CsNbBr3 (P-6m2) by r²SCAN+rVV10 => density 4.95 g/cm³, energy above competing phases 57 meV/atom, cohesive energy 3.80 eV/atom
Cs2Ta2VO8 (P4bm) by r²SCAN+U => shear modulus 48 GPa, Young's modulus 125 GPa